Simulation summary

Al₇P₂As₄Sb (R3m, rhombohedral) was studied in r²SCAN, where its reciprocal of the direction-averaged inverse hole effective mass equals 0.301 mₑ.
KHg₂AlS₄ (I222, orthorhombic) was studied in PBEsol, where its reciprocal of the direction-averaged inverse hole effective mass equals 1.386 mₑ, its Hill shear modulus equals 12.21 GPa, its Young's modulus (Voigt–Reuss–Hill average) equals 31.45 GPa, its Poisson's ratio (Voigt–Reuss–Hill average) equals 0.288, its longitudinal sound velocity vl (polycrystalline) equals 2.896 km/s and its shear sound speed (polycrystalline) equals 1.579 km/s.
Cu₂SiCl₆ (R3, rhombohedral) was studied in rVV10 (remark: doubtful), where its reciprocal of the direction-averaged inverse hole effective mass equals 3.257 mₑ.
Within HSE06, Cs₂I₂S₅O (Cm, monoclinic) (remark: doubtful) is found to have a reciprocal of the direction-averaged inverse hole effective mass of 1.426 mₑ.